{"formula": "K2Ag2ThTe4", "sg": "C2/m, #12", "xc": "r2SCAN+rVV10", "average QTAIM charge of K [e]": 0.80, "average QTAIM charge of Ag [e]": 0.08, "average QTAIM charge of Th [e]": 2.05, "average QTAIM charge of Te [e]": -0.95}
{"formula": "BaSrGa2Si2", "sg": "P63/mmc", "xc": "r²SCAN", "average QTAIM charge of Ba [e]": 1.15, "average QTAIM charge of Sr [e]": 1.35, "average QTAIM charge of Ga [e]": -0.42, "average QTAIM charge of Si [e]": -0.83}
{"formula": "Y2Sc4Ni3C3", "sg": "C2/c, #15", "xc": "r²SCAN", "average QTAIM charge of Y [e]": 1.74, "average QTAIM charge of Sc [e]": 1.60, "average QTAIM charge of Ni [e]": -1.13, "average QTAIM charge of C [e]": -2.17}
{"formula": "Zr3Ga2", "sg": "P4/mbm, #127", "xc": "r²SCAN", "average QTAIM charge of Zr [e]": 1.04, "average QTAIM charge of Ga [e]": -1.56}
{"formula": "Mn3Nb(PO4)6", "sg": "R3, #146", "xc": "r2SCAN+U", "average QTAIM charge of Mn [e]": 2.17, "average QTAIM charge of Nb [e]": 3.03, "average QTAIM charge of P [e]": 3.90, "average QTAIM charge of O [e]": -1.37}
{"formula": "C3H5N", "sg": "Pnma, #62", "xc": "r2SCAN+rVV10", "average QTAIM charge of C [e]": 0.35, "average QTAIM charge of H [e]": 0.06, "average QTAIM charge of N [e]": -1.34}
{"formula": "BaCuAs2", "sg": "Cmcm, #63", "xc": "r²SCAN", "average QTAIM charge of Ba [e]": 1.31, "average QTAIM charge of Cu [e]": 0.12, "average QTAIM charge of As [e]": -0.71}
{"formula": "Pd2S3", "sg": "Pmmn, #59", "xc": "r2SCAN+rVV10", "average QTAIM charge of Pd [e]": 0.34, "average QTAIM charge of S [e]": -0.23}
{"formula": "NiPt6Au", "sg": "P4/mmm", "xc": "r²SCAN", "average QTAIM charge of Ni [e]": 0.59, "average QTAIM charge of Pt [e]": -0.11, "average QTAIM charge of Au [e]": 0.04}
{"formula": "AgAu2Bi2", "sg": "P4/mbm, #127", "xc": "r²SCAN", "average QTAIM charge of Ag [e]": 0.12, "average QTAIM charge of Au [e]": -0.58, "average QTAIM charge of Bi [e]": 0.52}
{"formula": "Ba2AuScO4", "sg": "P4/mmm, #123", "xc": "r²SCAN", "average QTAIM charge of Ba [e]": 1.54, "average QTAIM charge of Au [e]": 0.17, "average QTAIM charge of Sc [e]": 2.07, "average QTAIM charge of O [e]": -1.33}
{"formula": "Sr2BiVO6", "sg": "Cmc21", "xc": "r²SCAN", "average QTAIM charge of Sr [e]": 1.65, "average QTAIM charge of Bi [e]": 1.87, "average QTAIM charge of V [e]": 2.22, "average QTAIM charge of O [e]": -1.23}
{"formula": "Ag4CuF6", "sg": "P4/mnc", "xc": "r2SCAN+U", "average QTAIM charge of Ag [e]": 0.77, "average QTAIM charge of Cu [e]": 1.37, "average QTAIM charge of F [e]": -0.74}
{"formula": "Mg8Ag6Zn", "sg": "R-3, #148", "xc": "r²SCAN", "average QTAIM charge of Mg [e]": 1.45, "average QTAIM charge of Ag [e]": -1.96, "average QTAIM charge of Zn [e]": 0.13}
{"formula": "CuAg4", "sg": "P4/nmm, #129", "xc": "r²SCAN", "average QTAIM charge of Cu [e]": 0.05, "average QTAIM charge of Ag [e]": -0.01}
{"formula": "CaPd5Ga7", "sg": "Imm2", "xc": "r²SCAN", "average QTAIM charge of Ca [e]": 1.42, "average QTAIM charge of Pd [e]": -0.66, "average QTAIM charge of Ga [e]": 0.27}